Simulation summary

reaction SiF* → F* + Si* on Si-terminated tetragonal WSi2(112) precovered with 4.8 Cl per nm², 1.24 nm² cell
functional: optB88-vdW//rev-vdW-DF2
remark: not checked against measurements; the surface itself rearranges; the layer rearranges into a higher form than its reference, and a lower one may exist
reaction energy for separately adsorbed reactants and products: 0.05 eV

surface reaction CH3NH* → CH3* + NH* over Al-terminated D0_23-ZrAl3(110)
functional: r2SCAN+rVV10//rev-vdW-DF2
remark: not checked against measurements
reaction energy for separately adsorbed reactants and products: -0.17 eV

step CoCl2* + Si* → CoCl* + SiCl* on Si-terminated CoSi2(111) at a pre-existing Si coverage of 16.1 per nm², 1.12 nm² cell
functional: RPBE//rev-vdW-DF2
remark: this method puts whole depositions too far uphill; it may split as it lands
reaction energy for separately adsorbed reactants and products: -0.24 eV

the reaction Ir(CH3C(O)CHC(CH2)O)(C2H4)2* → Ir(C2H4)2* + CH3C(O)CHC(CH2)O* on Ir(100)
functional: rev-vdW-DF2
remark: this method puts whole depositions too far uphill; a bond is so stretched that an adsorbate may be little more than its pieces
reaction energy for separately adsorbed reactants and products: -0.87 eV

reaction Si2H6* → 2 SiH3* on Si-terminated PtSi(011) (axes b < a < c) precovered with 6.3 Cl per nm², 1.58 nm² cell
functional: RPBE//rev-vdW-DF2
remark: not checked against measurements; the surface itself rearranges
reaction energy for separately adsorbed reactants and products: 0.55 eV

the reaction HCHO* → HCO* + H* on Mo(110) precovered with 6.2 Br per nm², 1.12 nm² cell
functional: rev-vdW-DF2
remark: not checked against measurements
reaction energy for separately adsorbed reactants and products: -0.66 eV

ring opening of adsorbed cyclo[C(CC)CCCHCH] to adsorbed CHCHC(CC)CC on the mixed Al/Ru-terminated RuAl(110) surface
functional: optB88-vdW//rev-vdW-DF2
remark: not checked against measurements
reaction energy for separately adsorbed reactants and products: 0.76 eV

H-precovered AlN(0001), reaction site excepted, reaction H2(g) + C2H5* → H* + C2H6(g) (exchange with a surface group; the molecule's H atom bonds to the surface group's C atom, and the rest of the molecule stays on the surface) at a surface Al atom, H on three top atoms in four, a neighbouring Al bears H, 1.00 nm² cell
functional: RPBE//r2SCAN+rVV10
remark: not checked against measurements
ΔE_rxn from the separated reactants to the separated products: -0.37 eV
best-site reaction energy including product desorption, from separated reactants to separated products (best of the sites found): -0.53 eV

otherwise bare InN(10-10), reaction NH2* → NH* + H* (decomposition of an adsorbed fragment; the group's H moves to a surface N atom that is three or more bonds from its site, and its N atom bonds to a surface In atom that is two bonds from its site) at two bonded surface atoms (In-NH2 and N-H), 1.61 nm² cell
functional: RPBE//r2SCAN+rVV10
remark: not checked against measurements; the surface rearranged as it relaxed
E_rxn: 0.16 eV

H-transfer step from adsorbed CH3C(O)O to the Pt(111) surface, CH3C(O)O* → CH2C(O)O* + H*
functional: optB88-vdW//rev-vdW-DF2
remark: not checked against measurements
reaction energy for separately adsorbed reactants and products: 0.72 eV

fluorinated monoclinic ZrO2(001), with 7.5 bridging F per nm², etch step *ZrF2 + HCl(g) → *ZrF2-Cl + H (on 1 O) (HCl splitting its H-Cl bond), 1.07 nm² cell
functional: rev-vdW-DF2//r2SCAN+rVV10
remark: not checked against measurements
E(product) − E(separated reactants): -1.09 eV

elementary step CH3CH2OH* ⟶ CH2CH2OH* + H* on a Ru(0001) surface precovered with 2,3-dimethylbutadiene at 1.3 nm⁻², 1.59 nm² cell, dmbd: 2,3-dimethylbutadiene
functional: RPBE//rev-vdW-DF2
remark: not checked against measurements
reaction energy for separately adsorbed reactants and products: 0.19 eV

the reaction AlClI2* → AlClI* + I* on Al/Cu-terminated θ-CuAl2(101)
functional: r2SCAN+rVV10//rev-vdW-DF2
remark: this method puts whole depositions too far uphill
reaction energy for separately adsorbed reactants and products: -0.15 eV

otherwise adsorbate-free Ge(001)-(2×1), reaction SiH2CH3* → SiH(CH3)* + H* (decomposition of an adsorbed fragment; the group's H moves to a surface Ge atom that is bonded to its site, and its Si atom bonds to a surface Ge atom that is bonded to its site) at neighbouring atoms of two dimers in one row (Ge-SiH2CH3 and Ge-H), 2.56 nm² cell
functional: r2SCAN+rVV10
remark: not checked against measurements; the reference surface relaxed to a lower form
ΔEr (product at best site found): -0.09 eV

hydrogen-terminated silicon (110) with one Si-H bond per top-layer atom, etch step F2(g) → F (on the site's neighbour Si) + F (on the site's own Si), with the surface's Si-Si (the named bond) parted (the first reaction of F2 near the Si-Si chain bond of (*Si)(*SiH)2SiH), 1.25 nm² cell
functional: HSE06-D3(BJ)//r2SCAN+rVV10
remark: not checked against measurements
E(product) − E(separated reactants): -6.67 eV

the reaction Al(Me-amd)* → Al* + Me-amd* on Al/Cu-terminated η2-CuAl(001) (axes b < c < a), Me-amd: N,N'-dimethylacetamidinate
functional: RPBE//rev-vdW-DF2
remark: this method puts whole depositions too far uphill
reaction energy for separately adsorbed reactants and products: -0.84 eV